{"compound": "(NH4)2Mo4O13", "space_group": "P-1", "method": "r²SCAN+rVV10", "average net Bader charge per N atom [e]": -1.16, "average net Bader charge per H atom [e]": 0.51, "average net Bader charge per Mo atom [e]": 2.77, "average net Bader charge per O atom [e]": -0.99}
{"compound": "AgCu2PS4", "space_group": "I-42m", "method": "DFT (r2SCAN)", "effective mass of electrons in the (001) plane [mₑ]": 0.28, "c-axis electron effective mass [mₑ]": 0.26}
{"compound": "ordered Na1.5Li0.5Te", "space_group": "P-4m2", "method": "r²SCAN+rVV10", "computed bandgap [eV]": 2.82}
{"compound": "V2SiO5", "space_group": "Fddd", "method": "r²SCAN+U", "C44 [GPa]": 50.7, "C55 [GPa]": 56.0, "C66 [GPa]": 107}